Simulation summary

## cubic Mg-Pt-Cu compound MgPt6Cu (Fm-3m)
DFT-PBEsol results
electron-phonon resistivity at 300 K: 10 uOhm cm

## rhombohedral LaHfN2 (lanthanum hafnium nitride) (R-3m)
DFT (r2SCAN) results
electron-phonon resistivity at 300 K: 22 uOhm cm

## rock-salt NbC (Fm-3m), biaxial ε∥ = -1%, (110) plane
DFT-PBEsol results
electron-phonon resistivity at 300 K: 17 uOhm cm
experiment: unstrained NbC (cubic (A1), Fm-3m): resistivity 35 μΩ cm

## trigonal TiAuB (titanium gold boride) (P-3m1)
DFT (r2SCAN) results
electron-phonon resistivity at 300 K: 35 uOhm cm

## rhombohedral YTiP2 (yttrium titanium phosphide) (R-3m)
DFT-PBEsol results
electron-phonon resistivity at 300 K: 28 uOhm cm

## cubic Au-Zn-In compound AuZnIn (F-43m)
DFT (r2SCAN) results
electron-phonon resistivity at 300 K: 8 uOhm cm

## tetragonal La-Y-Ag compound LaY4Ag (P4/mmm)
DFT-PBEsol results
electron-phonon resistivity at 300 K: 82 uOhm cm

## tetragonal Cd-La-Cu-Ga compound CdLaCuGa2 (I-4m2)
DFT-PBEsol results
electron-phonon resistivity at 300 K: 15 uOhm cm

## Mg6InSn (P4/mmm)
DFT (r2SCAN) results
electron-phonon resistivity at 300 K: 8 uOhm cm

## hexagonal Sc2InN (scandium indium nitride) (P6_3/mmc)
DFT (r2SCAN) results
electron-phonon resistivity at 300 K: 22 uOhm cm

## tetragonal Cu-Rh-Pt compound CuRh2Pt (I4/mmm)
DFT-PBEsol results
electron-phonon resistivity at 300 K: 12 uOhm cm

## trigonal V3Ta2NbC6 (vanadium tantalum niobium carbide) (P-3m1)
DFT-PBEsol results
electron-phonon resistivity at 300 K: 34 uOhm cm

## cubic W6SiAs (Pm-3), constrained to the V6SiAs lattice
DFT-PBEsol results
electron-phonon resistivity at 300 K: 9 uOhm cm

## MgIr4Zn2Ga (P4/mmm)
DFT-PBEsol results
electron-phonon resistivity at 300 K: 7 uOhm cm

## tetragonal Ba-Cu-In-Sn compound BaCu2InSn (I-4m2)
DFT-PBEsol results
electron-phonon resistivity at 300 K: 21 uOhm cm

## monoclinic Mo-Cu compound MoCu (P2_1/m)
DFT (r2SCAN) results
electron-phonon resistivity at 300 K: 12 uOhm cm

## orthorhombic Ag-Cu-Sn compound Ag2CuSn (Imm2)
DFT-PBEsol results
electron-phonon resistivity at 300 K: 10 uOhm cm

## LaNi3ZnAl (P2/m)
DFT (r2SCAN) results
electron-phonon resistivity at 300 K: 24 uOhm cm

## monoclinic Nb-Al compound NbAl5 (Cm)
DFT-PBEsol results
electron-phonon resistivity at 300 K: 15 uOhm cm

## Ti2VAlC2 (P63mc)
DFT (r2SCAN) results
electron-phonon resistivity at 300 K: 30 uOhm cm

## rhombohedral Ca-Pd-Au-Zn compound CaPdAuZn (R3m), constrained to the CaPdCuZn lattice
DFT-PBEsol results
electron-phonon resistivity at 300 K: 12 uOhm cm

## WMoRu6 (P-6m2)
DFT-PBEsol results
electron-phonon resistivity at 300 K: 21 uOhm cm

## hexagonal Ta2SiC (P6_3/mmc), constrained to the Ta2GaC lattice
DFT-PBEsol results
electron-phonon resistivity at 300 K: 20 uOhm cm

## hexagonal Zr2Se (zirconium selenide) (P6_3/mmc)
DFT (r2SCAN) results
remark: doubtful
electron-phonon resistivity at 300 K: 111 uOhm cm

## hexagonal PdIrGe (palladium iridium germanide) (P6_3mc)
DFT (r2SCAN) results
electron-phonon resistivity at 300 K: 10 uOhm cm

## tetragonal Pd-Au-Cu compound Pd4AuCu (P4/mmm)
DFT (r2SCAN) results
electron-phonon resistivity at 300 K: 8 uOhm cm

## orthorhombic Sr2AuSi (strontium gold silicide) (Amm2)
DFT (r2SCAN) results
electron-phonon resistivity at 300 K: 45 uOhm cm

## Mg4LaSi3 (P4/mmm), on the lattice of Mg4LaGa3
DFT (r2SCAN) results
electron-phonon resistivity at 300 K: 42 uOhm cm

## hexagonal Nb4B2SnGe (P-6m2)
DFT (r2SCAN) results
electron-phonon resistivity at 300 K: 33 uOhm cm

## trigonal WTaNb2C2 (tungsten tantalum niobium carbide) (P3m1)
DFT (r2SCAN) results
electron-phonon resistivity at 300 K: 20 uOhm cm

## tetragonal Ag-Pt-Pd compound AgPtPd2 (P4/mmm)
DFT (r2SCAN) results
electron-phonon resistivity at 300 K: 7 uOhm cm

## TiW2 (Fd-3m)
DFT-PBEsol results
electron-phonon resistivity at 300 K: 12 uOhm cm